{"formula": "the gas-phase reaction Zn(OH)2 → Zn(OH) + OH", "xc": "a collision-limit estimate on ωB97M(2)//PBE0-D3(BJ)", "remark": "not checked against measurements", "log₁₀ of the upper-bound high-pressure-limit rate coefficient in s⁻¹ at 200 °C": -28.2, "log₁₀ of the upper-bound high-pressure-limit rate coefficient in s⁻¹ at 300 °C": -20.3, "log₁₀ of the upper-bound high-pressure-limit rate coefficient in s⁻¹ at 400 °C": -14.7}
{"formula": "N on O's site in amorphous Ga-Zn oxide (Ga:Zn = 1:1)", "case": "at an O site originally bonded to Ga at 1.84 Å, Ga at 1.86 Å, Zn at 1.94 Å", "xc": "DD-PBE0", "remark": "a learned potential made the glass; not checked against measurements, and a related check on crystals missed; a single hole may be bound too weakly; one site in one model", "trap depth Ec − Et (+/0) [eV]": 2.04, "trap depth Ec − Et (0/-) [eV]": 1.29, "trap level Et − Ev (+/0) [eV]": 1.78, "trap level Et − Ev (0/-) [eV]": 2.52}
{"formula": "gaseous AlMe3(NCMe)", "case": "name: (acetonitrile)trimethylaluminium", "xc": "ωB97M-V without VV10//ωB97X-D3(BJ)", "remark": "not checked against measurements", "mean static electronic polarisability [Å³]": 14.7}
{"formula": "InGaZnO₄ in the amorphous state", "case": "O atom (bonded to 2 In and 1 Zn at 1.94 to 2.13 Å), sample 2, generated by quenching, no defect introduced", "xc": "r²SCAN with semicore states", "remark": "such values missed their lab check; a learned potential made the glass", "C_Q(¹⁷O) [MHz]": 5.37}
{"formula": "the gas-phase reaction W(CO)5(CNMe) → W(CO)4(CNMe) + CO", "case": "CNMe: methyl isocyanide", "xc": "a collision-limit estimate on ωB97M-V//PBE0-D3(BJ)", "remark": "not checked against measurements", "log₁₀ of the upper-bound high-pressure-limit rate coefficient in s⁻¹ at 200 °C": -0.7, "log₁₀ of the upper-bound high-pressure-limit rate coefficient in s⁻¹ at 300 °C": 2.9, "log₁₀ of the upper-bound high-pressure-limit rate coefficient in s⁻¹ at 400 °C": 5.3}
{"formula": "alpha-quartz silica", "case": "Mg-for-Si substitution adjacent to a N-for-O substitution (Mg_Si–N_O), charge +1, spin 1, about C1 symmetry, nucleus: O with 2 Si at 1.59 to 1.63 Å, 2.79 Å from the atom with the most spin", "xc": "r²SCAN on HSE06 geometries", "remark": "in a test radical the isotropic part was over 25% off the all-electron value", "¹⁷O Fermi contact term [MHz]": -8.72, "anisotropic ¹⁷O hyperfine coupling constant b (A∥ = a + 2b) [MHz]": -2.29}
{"formula": "ZnMe2 adsorbed on fluorinated bixbyite In2O3(111), with 10.1 F per nm²", "case": "molecularly adsorbed at 0.56 per nm²", "xc": "r²SCAN+rVV10", "remark": "the gap nearly closes, so it's sensitive to the cell and method; one of several forms of this termination; at best metastable, as a reacted form is lower in r2SCAN+rVV10", "Ec^nl contribution to E_ads [eV]": -0.27}
{"formula": "the gas-phase dissociative ionization e⁻ + ZrCpMe → ZrMe + Cp⁺ + 2 e⁻", "xc": "PBE0-D3(BJ)//ωB97X-D3(BJ)", "remark": "not checked against measurements; a ground state's spin is unsure", "0 K thermochemical limit for the reaction [eV]": 12.86}
{"formula": "gaseous V(SH)2⁻", "case": "quintet, anion of: bis(sulfanyl)vanadium", "xc": "ωB97X-D3(BJ)", "zero-point energy [eV]": 0.448, "harmonic frequency of the softest vibrational mode [1/cm]": 44, "ω_max (harmonic) [1/cm]": 2700}
{"formula": "bare (111)-oriented rhodium surface", "case": "surface Rh atom (bonded to H and 9 Rh; level with the adsorbate-free surface's top heavy atom; one of 4 alike) beside reacted SiH2(NMe2)2 (split into C4H12N2Si (on Rh) and 2 × H (on Rh)), surface coverage 1.01 nm⁻²", "xc": "PBEsol ΔSCF on r²SCAN+rVV10 geometries", "remark": "its lab check passed, but had no case like this; other products may be lower", "Rh 3d5/2 core-level binding energy relative to EF (calibrated against one experimental peak) [eV]": 306.80, "ΔEB(Rh 3d5/2) relative to the substrate line [eV]": -0.42}
{"formula": "gaseous IrF2Cl⁺", "case": "quartet, cation of: chlorodifluoroiridium", "xc": "B2GP-PLYP-D3(BJ)//ωB97X-D3(BJ)", "remark": "a ground state's spin is unsure", "doublet–quartet electronic energy gap (ED − EQ) [eV]": 0.05}
{"formula": "polar orthorhombic (Pca21) ZrO₂ with Ge on 6.25% of the cation sites", "case": "film orientation (001), 0% biaxial strain, single quasi-random Zr₃₀Ge₂O₆₄ supercell, lowest unconstrained path located for switching 32 formula units", "xc": "r²SCAN+rVV10", "volume per cation site at the transition state [Å³]": 33.91, "theoretical Eg (at the transition state) [eV]": 4.49}
{"formula": "clean NiAl(110) slab", "case": "C atom (bonded to O and S, and to 2 Ni of the surface) of intact adsorbed COS, surface coverage 1.08 nm⁻²", "xc": "r²SCAN ΔSCF on r²SCAN+rVV10 geometries", "remark": "not checked against measurements; at best metastable, as a reacted form is lower", "ΔBE(C 1s) vs. C bonded to O and S in COS(g), bare-surface work function added [eV]": -5.10, "initial-state part of the C 1s shift (relative to C bonded to O and S in gaseous COS, after adding the adsorbate-free surface's work function) [eV]": -0.54, "final-state (screening) part of the C 1s shift (relative to C bonded to O and S in gaseous COS, after adding the adsorbate-free surface's work function) [eV]": -4.56}
{"formula": "H-loss channel forming TeI⁻ in DEA to gaseous TeHI", "xc": "CCSD(T)//ωB97X-D3(BJ)", "remark": "not checked against measurements", "0 K thermochemical limit for the reaction [eV]": 0.15}
{"formula": "PSG with a 1:8 P:Si atomic ratio (modeled as Si₃₂P₄O₇₄)", "case": "reaction P-O + HCl → P-Cl + H-O of one molecule with one P-O bond, transition-state structure at a typical bond of length 1.56 Å, where the P under attack has 4 O neighbors and the departing O has 1 P and 1 Si, at 144° to the bond", "xc": "r²SCAN+rVV10", "remark": "the glass is a bond-switching model; other bonds change too; the highest of 2 saddles; a higher saddle may lie on the way", "d(P–O) between the attacked and leaving atoms [Å]": 1.57, "distance between the attacked P and the Cl of the molecule [Å]": 2.38, "distance between the attacking molecule's chlorine and the transferring hydrogen [Å]": 2.19, "leaving O–transferred H separation [Å]": 3.14}
{"formula": "B3 aluminum phosphide", "case": "Co-for-Al substitution (Co_Al)", "xc": "r2SCAN", "Bader charge of the Co atom in charge state +1 [e]": 0.48, "Bader charge of the Co atom in charge state 0 [e]": 0.57, "Bader charge of the Co atom in charge state -1 [e]": 0.63}
{"formula": "bare C54-TiSi2(001)", "case": "Cl atom (bonded to Si, and to Ti of the surface) of intact adsorbed SiMe3Cl, coverage 0.64 per nm²", "xc": "PBEsol ΔSCF on r²SCAN+rVV10 geometries", "remark": "not checked against measurements; the thin slab distorts; the surface is metastable, as it has a lower form; at best metastable, as a reacted form is lower", "core-level Cl 2p3/2 binding-energy shift (relative to Cl bonded to Si in gaseous SiMe3Cl, after adding the adsorbate-free surface's work function) [eV]": -0.83}
{"formula": "interstitial N₂ molecule in a-InZnO with In:Zn = 1:2", "case": "next to a cavity, relaxed structure at charge 0: N₂ molecule bound to Zn through one N at 2.29 Å, other N not metal-bound, EF at CBM, vs. N₂(g)", "xc": "DD-PBE0", "remark": "a learned potential made the glass; not checked against measurements; without dispersion; one site in one model", "ΔEf (charge 0) [eV]": 2.69}
{"formula": "amorphous Si₃N₄ film surface with NH₂ and NH site densities of 4.3 and 4.3 nm⁻², respectively", "case": "reaction [C5H7O2]* + Ru(chd)(CO)3 → [C5H7O2]Ru(chd)(CO)2* + CO (Ru(chd)(CO)3 = tricarbonyl(1,3-cyclohexadiene)ruthenium) at a full inhibitor layer of acetylacetone (enol) (bound by Hacac + NH2* → C5H7O2* + NH3; 3.4 per nm²), less one molecule per cell,, 1.16 nm² supercell, gas pressure 10 Pa", "xc": "transition-state theory on rev-vdW-DF2//r²SCAN+rVV10", "remark": "not checked against measurements; a lower path may exist; from a constrained structure, not a true saddle; its edge-sharing tetrahedra may be unusually reactive; one patch of a glass that a learned potential made; the slab has a lower form; with estimated vibrations", "Arrhenius activation energy of the surface reaction starting from the adsorbed state at 250 °C [eV]": 1.86, "lg(k/s⁻¹) for the reaction starting from the adsorbed state, 250 °C": -4.4, "log10 of the rate constant of the reverse reaction in s⁻¹ at 250 °C": 8.6, "log10 of the reaction probability at 250 °C": -17.0}
{"formula": "the gas-phase abstraction MoBr4 + H → MoBr3 + HBr", "xc": "transition-state theory with Eckart tunneling on CCSD(T)//ωB97X-D3(BJ)", "remark": "not checked against measurements; its basis overbinds saddles with such heavy atoms, so the barrier is probably too low", "log₁₀[k∞(100 °C)/(cm³ molec⁻¹ s⁻¹)]": -12.0, "log₁₀[k∞(200 °C)/(cm³ molec⁻¹ s⁻¹)]": -11.6, "log₁₀[k∞(300 °C)/(cm³ molec⁻¹ s⁻¹)]": -11.2, "log₁₀[k∞(400 °C)/(cm³ molec⁻¹ s⁻¹)]": -11.0}
{"formula": "Si(100)-(2×1), with one H on each dimer atom", "case": "Zr atom (bonded to 4 Cl and H) of intact adsorbed ZrCl4, coverage 0.85 per nm²", "xc": "r²SCAN ΔSCF on r²SCAN+rVV10 geometries", "remark": "not checked against measurements; less sure for a transition metal in a compound", "initial-state contribution to the zirconium 3d5/2 chemical shift from zirconium with 4 bonded chlorine neighbours in ZrCl₄ vapour [eV]": -0.32}
{"formula": "bare (0001)-oriented cobalt surface", "case": "O atom (bonded to C, and to Co of the surface) of intact adsorbed HCOOH, surface coverage 1.19 nm⁻²", "xc": "RPBE ΔSCF on r²SCAN+rVV10 geometries", "O 1s core-level binding energy relative to EF (calibrated against one experimental peak) [eV]": 532.09}
{"formula": "B solute at the Σ3 (112)[11̄0] STGB in fcc Cu", "case": "preferred segregation site, areal solute density 1/0.63 nm⁻²", "xc": "r2SCAN", "shortest B–Cu interatomic distance involving the solute [Å]": 2.03, "atoms-in-molecules (AIM) charge of the B solute atom [e]": -0.32, "boron solute atomic volume from Voronoi analysis [Å³]": 7.6}
{"formula": "*HCN → *CH + *N on TaSi₂(101̄2) (Si-terminated)", "xc": "harmonic transition-state theory on RPBE//rev-vdW-DF2", "remark": "the surface itself rearranges", "base-10 logarithm of the per-site reverse rate constant in s⁻¹ at 300 °C and unit coverages": -2.6}